First-principles data

Bi4STe4Se (space group Cm) | PET-MAD-S 1.6+D3(BJ) (machine-learned potential) | shear modulus (VRH average): 16.67 GPa | modulus of elasticity (Hill average): 42.19 GPa | highest Γ-point phonon frequency of the simulation cell: 216.4 cm^-1 | energy relative to the composition-weighted average of Bi4STe5 and Bi4SSe5 in their Cm forms: -8.010 meV atom⁻¹ | Poisson's ratio (Hill): 0.266 | polycrystalline longitudinal elastic wave velocity v_l: 2.640 km s⁻¹
Pd3CuGa2 intermetallic (space group P4/mmm), (110) surface plane, 8.9 Å film | HSE06 hybrid DFT | work function φ: 4.77 eV
Ni3Au5 intermetallic (space group Cmmm), Cd-on-Au substitution (site 1 of 3), 1 in 20 | MACE-MPA-0 (machine-learned potential) | ΔE_sub: -0.50 eV
La6SnGe (space group P4/mmm) | r2SCAN+SOC | density of electronic states g(E) within roughly 0.4 eV on either side of the Fermi level: 1.131 states/eV per atom
Cu3ZnAl2 intermetallic (space group Imma) | r2SCAN+rVV10 (remark: doubtful: it includes the strain energy of another functional's geometry) | formation energy per atom: -0.19 eV per atom
(10-10)-oriented NiPo surface (space group P6_3/mmc), 3.6 Å film | r2SCAN meta-GGA | density of electronic states g(E) within roughly 0.2 eV on either side of the Fermi level: 0.803 states/eV per atom
HKRb2Te (space group P4/mmm), neutral Te vacancy defect, 40-atom cell | DD-RSH-CAM | calculated largest E_g near the Fermi energy: 2.327 eV | calculated HOMO-LUMO energy gap ΔE_HL: 1.691 eV
scandium sulfide (Sc2S) (space group P6_3mc), N-on-S substitution, 1 in 8 | r2SCAN+D3(BJ)-ATM | ΔE_sub: 0.39 eV
lanthanum copper tin sulfide (La3CuSnS7) (space group P6_3), Ag-on-Cu substitution, 1 in 4 | HSE06 hybrid DFT | calculated largest E_g near the Fermi energy: 2.917 eV | calculated HOMO-LUMO energy gap ΔE_HL: 2.917 eV
GaAlSe3, sheet | rev-vdW-DF2 | ionization energy: 6.27 eV
magnesium bismuth oxide (MgBi2O4) (space group C2/m), S-on-O substitution (next to 1 Bi and 2 Mg), 1 in 16 | optB86b-vdW | calculated largest E_g near the Fermi energy: 1.825 eV | calculated HOMO-LUMO energy gap ΔE_HL: 1.825 eV
lanthanum yttrium phosphide (LaYP2) (space group P4/mmm), Ba-on-Y substitution, 1 in 8 | MACE-MPA-0 (machine-learned potential) | ΔE_sub: 1.78 eV